DFT results

ZnFe8Zr3 (No. 160); DFT-r2SCAN (remark: metallic, and in good metals electrons carry most of the heat); ratio of bulk to shear moduli (K/G) 1.92; longitudinal elastic wave velocity (vl) 5.37 km s⁻¹; transverse elastic wave velocity vt 2.98 km s⁻¹; average speed of sound 3.32 km s⁻¹; ΘD 407 K; minimum lattice thermal conductivity κ_min 1.1 W/(m K)